DFT results

r²SCAN+rVV10//rev-vdW-DF2 run on reaction Ru(dmbd)* + O* → Ru* + CH3C(CH2)C(CH3)CH2O* on Ru(10-15), dmbd: 2,3-dimethylbutadiene (remark: the same calculation in rev-vdW-DF2 missed its lab check; the saddle is only one stage's, and another may be higher; DFT didn't follow the whole path) finished: activation barrier from the separately adsorbed reactants = 2.55 eV